Computed values

- aqueous conversion of [W(OH)4(H2O)2] (distorted octahedral, triplet) to [W(OH)4(H2O)] (trigonal bipyramidal, triplet), mass-balanced with liquid-phase water: r²SCAN-D4/SMD//B3LYP-D4 with no outer waters (remark: not checked against measurements) standard ΔG at 25 °C 6.5 kJ mol⁻¹
- second intermediate in the aqueous cleavage of the Hf-O bond of Hf(OH)3-OZr(OH)3 (a cluster model of doped or mixed HfO2) by F⁻, 3 further explicit waters, etchant at 1 mol/L, a path on which the metal first binds the new group; at this point: with the bond whole and a new group other than water on the metal: B3LYP-D4/C-PCM d(Hf–O) for the bond to the leaving group 2.180 Å, hafnium–fluorine distance in the new bond 2.063 Å, bond angle between the newly attached and departing groups 84 °
- a Si dangling bond (backed by two O and one Si) with added H near the interface of SiO2 on Si(001) (model 2), 0.9 Å into the amorphous SiO2 from interface 1: HISS (remark: one site in one model; the defect moves or rebonds away from this site; a lower structure may be missing; the same calculation in HSE06 missed its lab check) binding energy relative to an isolated H atom with the Fermi level at the Si valence band maximum (positive = bound) 1.85 eV, E_bind (isolated H atom reference, EF = EV + Eg/2 of Si, > 0 if bound) 2.55 eV, energy required to remove H as a free atom with EF at the bottom of the Si conduction band 3.25 eV
- clean amorphous InGaZnO4 surface, Si atom (bonded to 4 Cl, and to O of the surface) of intact adsorbed SiCl4, surface coverage 0.86 nm⁻²: HSE06 ΔSCF on r²SCAN+rVV10 geometries (remark: its lab check passed, but had no case like this; one small patch, and a learned potential made the glass; at best metastable, as a reacted form is lower) BE(Si 2p3/2) relative to E_vac of the surface prior to adsorption (single-line experimental calibration) 109.47 eV
- H-covered Ni(100) at a coverage of 25.0 H atoms/nm², starting from the clean surface, reaction H(g) → H(surface), 0.96 nm² surface cell: r²SCAN+rVV10 (remark: this method missed its lab check; a rebuilt layer, which a real surface needn't reach; its electronic state is in doubt) avg. reaction energy, zero to current coverage -2.73 eV
- the gas-phase ion-pair formation e⁻ + GeH3Ph → GeH2Ph⁺ + H⁻ + e⁻: ωB97M-V//ωB97X-D3(BJ) (remark: not checked against measurements) thermochemical threshold Eth(0 K) 9.50 eV
- reaction 3 RhCp(CO)2(g) + 4 SiH3N(CH3)2(g) → Rh3Si4(s) + 3 CpH(g) + 4 CH3NCH2(g) + 6 CO(g) + 13/2 H2(g): ωB97M-V with measured sublimation enthalpies and rev-vdW-DF2's formation energy of the solid (remark: this method missed its lab check) ΔrH(298 K) 1.01 eV
- B2H6 on the (101) face of low-cristobalite SiO2 bearing 4.9 single silanol groups per nm², adsorbed without dissociation, 0.61/nm²: ωB97M-V//r²SCAN+rVV10 (remark: the same calculation in r2SCAN+rVV10 missed its lab check) adsorption energy E_ads (negative = exothermic) -0.30 eV
- amorphous HfO2 with 6.7×10¹⁴ OH/cm², HfCl4 adsorbed on a full inhibitor layer of ethanol (bound by EtOH + OH* → C2H5O* + H2O; 5.9 per nm²), less one molecule per cell,, 1.19 nm² supercell: transition-state theory on r²SCAN+rVV10 (remark: not checked against measurements; it binds more strongly between the inhibitors; one patch of a glass that a learned potential made; rates may be too high at low temperature; with estimated vibrations) kB T² d ln k_des/dT for molecular desorption at 250 °C 0.47 eV, log10 of the attempt frequency for molecular desorption in s⁻¹ at 250 °C 16.5, log10(k_des/s⁻¹) for molecular desorption at 150 °C 10.9, log10(k_des/s⁻¹) for molecular desorption at 250 °C 12.0, log10(k_des/s⁻¹) for molecular desorption at 350 °C 12.7
- the gas-phase reaction Co(guan)2 → Co(guan) + guan, guan: N,N'-diisopropyl-2-dimethylamidoguanidinato: a collision-limit estimate on ωB97M-V//PBE0-D3(BJ) (remark: not checked against measurements; a ground state's spin is unsure) log10 of an upper bound on the high-pressure rate constant in s⁻¹ at 200 °C -24.2, log10 of an upper bound on the high-pressure rate constant in s⁻¹ at 300 °C -16.1, log10 of an upper bound on the high-pressure rate constant in s⁻¹ at 400 °C -10.5
- antipolar Pbca phase of ZrO2 with Be substituted on 6.25% of the cation sites and 3.12% of the O sites vacant for charge compensation, relaxed lattice parameters and positions (zero stress), one Zr30Be2O62 SQS, no configurational averaging: HSE06 on r²SCAN+rVV10 geometries (remark: not checked against measurements) energy above the polar orthorhombic phase (Pca2_1) 4.7 meV per formula unit
- W(110) (clean surface), C atom (in C10H9ClHf; bonded to H, 2 C and Hf; one of 7 alike) of reacted HfCp2Cl2 (split into C10H9ClHf (on W), H (on W) and Cl (on W)), surface coverage 0.88 nm⁻²: r²SCAN+rVV10 (remark: other products may be lower) C–H bond length 1.08 Å, lower end of the C–C bond-length range 1.41 Å, length of the longest carbon–carbon bond 1.42 Å, C–Hf bond length 2.55 Å, perpendicular height above the outermost heavy atom of the adsorbate-free substrate 4.5 Å
- the gas-phase reaction TaF4(NEt2) → TaHF4 + EtN=CHMe: transition-state theory on CCSD(T)//PBE0-D3(BJ) (remark: not checked against measurements; the saddle lies below the separated products) log10 of the high-pressure-limit rate constant in s⁻¹ at 200 °C -6.2, log10 of the high-pressure-limit rate constant in s⁻¹ at 300 °C -2.7, log10 of the high-pressure-limit rate constant in s⁻¹ at 400 °C -0.3
- gas-phase dissociation InMe2(OiPr) → InMe(OiPr) + CH3: r²SCAN-D4//ωB97X-D3(BJ) (remark: not checked against measurements) bond dissociation energy at 0 K 2.32 eV
- Cu at the (21-31) twin boundary in hcp Ru, one solute atom per 0.93 nm²: GGA-PBEsol (remark: the same calculation in r2SCAN missed its lab check) solute segregation energy to the lowest-energy site from a substitutional site in bulk Ru (negative if bound) -0.74 eV
- an O vacancy near the interface of orthorhombic Hf0.5Zr0.5O2(100) on amorphous SiO2, 2.1 Å into the amorphous SiO2 from interface 2, at a site bonded to 2 Si, Fermi level at the VBM of orthorhombic Hf0.5Zr0.5O2, against O2 molecules: r²SCAN (remark: one site in one model; not converged with the cell's size; not checked against measurements) ΔEf, charge state +2 3.94 eV